Simulation summary

r2SCAN meta-GGA run on Fe3Al8 (space group Cmcm) finished: magnetic moment = 0.00 μB per atom
r2SCAN+U+rVV10 run on O5Ta2 (space group No. 141) finished: formation energy = -3.15 eV per atom; vs expt.: O5Ta2 (phase not stated): formation enthalpy -486 kcal/mol, or -3.011 eV/atom (298 K)
r2SCAN+U run on Lu2VO5 (space group Cmcm) finished: calculated band gap = 1.45 eV
r2SCAN meta-GGA run on Cu2RhSc (space group No. 1), spin polarization neglected finished: volume = 14.4 Å³ per atom
r2SCAN+rVV10 run on GaGe2InSnTe (space group No. 51) finished: bulk modulus = 51 GPa
r2SCAN meta-GGA run on Al4MnY (space group No. 216), (211) surface finished: surface energy = 1.11 J/m²
r2SCAN+rVV10 run on SnN2O6 (space group P21) finished: calculated least direct gap = 1.87 eV
r2SCAN meta-GGA run on Li2O (space group Pnma) finished: bulk modulus = 81 GPa; vs expt.: bulk modulus 188 GPa (anti-cottunite)
r2SCAN meta-GGA run on SrCdI4 (space group Cmcm) finished: density = 4.28 g/cm³, energy above competing phases = 35 meV/atom, cohesive energy = 2.62 eV/atom
r2SCAN meta-GGA run on Fe2Rh3Si (space group No. 123) finished: calculated band gap = 0.00 eV
r2SCAN+U run on LiNi2O4 (space group No. 74) finished: volume = 9.2 Å³ per atom
r2SCAN+rVV10 run on Au2O3Sn2 (space group No. 6) finished: volume = 14.5 Å³ per atom